Within r²SCAN+D3(BJ), Hf3ZrC2Si2 [Pm, #6] (remark: doubtful: it includes the strain energy of another functional's geometry) is found to have a mixing enthalpy with respect to Pmc21 Zr2CSi and Pmc21 Hf2CSi of -0.213 meV/atom.